Computed values

* wolfram [Pm-3n], solute Fe atoms: RPBE on r2SCAN geometries (remark: the same calculation in r2SCAN missed its lab check) equilibrium interstitial diffusion activation energy Q, measured from its lowest-energy site 4.91 eV